{"compound": "Na2Al2O(BO3)2", "space_group": "P-31c", "system": "element: Na", "method": "r2SCAN", "binding energy E_b of the least strongly bound sodium atom [eV]": 4.76, "potential vs. Na metal for removing the least tightly bound Na atom [V]": 4.76, "effective volume of the most weakly bound Na atom [Å³]": -1.8, "change in net cell magnetisation due to a single neutral Na vacancy [Bohr magnetons]": 1, "onset potential for sodium extraction [V]": 4.76}